crystal; method; VBM of the film relative to the substrate [eV]; CBM of the film relative to the substrate [eV]
Fm-3m PbS(111) on F-43m GaAs(111)A, fit 4; r2SCAN+rVV10 with HSE06 band edges; -0.230; -1.09
ε-GaSe(0001) with a hexagonal Al5C3N(0001) overlayer; r2SCAN+rVV10 with HSE06 band edges; 0.779; 1.30
orthorhombic Ta3N5(110) with a Ruddlesden-Popper Ca3Ti2O7(100) overlayer, lattice match 2; r2SCAN+rVV10 with HSE06 band edges; -2.06; -0.265
Pm-3m KMgF3(100) on P4/nmm BiOBr(001), fit 2; r2SCAN+rVV10 with HSE06 band edges; -1.66; 5.35
Fm-3m BaO(100) on Fd-3m Ge(100); r2SCAN+rVV10 with HSE06 band edges; -3.29; -0.731
tetragonal BaTiO3(210) with a monoclinic Mg3P2O8(011) overlayer; r2SCAN+rVV10 with HSE06 band edges; -2.48; 1.48
hexagonal MoTe2(0001) with a rhombohedral CaSnF6(01-12) overlayer; r2SCAN+rVV10 with HSE06 band edges; -6.31; 0.450
hexagonal GaN(0001)A with a cubic CeO2(111) overlayer; r2SCAN+rVV10 with HSE06 band edges; -0.745; -0.467
rhombohedral NaInSe2(11-20) with a half-Heusler LiZnP(110) overlayer, lattice match 2; r2SCAN+rVV10 with HSE06 band edges; 1.41; 1.48
R-3m Sr3V2O8(0001) on Pm-3m SrTiO3(100), fit 2; r2SCAN+rVV10 with HSE06 band edges; -0.618; 1.28
F-43m BeTe(110) on P63mc CdS(11-20); r2SCAN+rVV10 with HSE06 band edges; 1.11; 1.30
rhombohedral Bi2Se3(0001) with a rhombohedral Al2O3(0001) overlayer; r2SCAN+rVV10 with HSE06 band edges; -1.49; 6.48